DFT results

Calculations on a surface Al atom (bonded to 3 O, and to N of the adsorbate; 0.1 Å above the adsorbate-free surface's top heavy atom) beside intact adsorbed NF3 on bare (0001) surface of α-Al2O3 (θ = 0.73 nm⁻²) with HSE06 ΔSCF on r²SCAN+rVV10 geometries (remark: its lab check passed, but had no case like this; at best metastable, as a reacted form is lower) yield a core-level Al 2p3/2 binding-energy shift (relative to the substrate's own line) of 0.24 eV.